According to harmonic transition-state theory on r2SCAN+rVV10//rev-vdW-DF2, the fragmentation of adsorbed CH3OH into CH3 and OH adspecies on Si-terminated NbSi2(10-12) (remark: the same calculation in rev-vdW-DF2 missed its lab check on barriers; a structure isn't fully relaxed; a lower path, on which other bonds change too, may exist) has a decadic logarithm of the forward rate coefficient in s⁻¹ at 200 °C of 6.9, a decadic logarithm of the forward rate coefficient in s⁻¹ at 300 °C of 8.1, a decadic logarithm of the forward rate coefficient in s⁻¹ at 400 °C of 9.0, a log10 of the reverse rate constant in s⁻¹ at 300 °C, per site at unit coverages of -10.5 and a log10 of the reactive sticking coefficient at 300 °C of -2.6.
At the LAK on r2SCAN geometries level, an In atom (bonded to 5 O at 2.05 to 2.40 Å) in In-Ga-Zn oxide (amorphous, 2:1:1 metal atomic ratio) (pristine, quenched model 7) (remark: such values missed their lab check, which had only other elements; a learned potential made the glass) shows a C_Q(¹¹⁵In) of -237 MHz.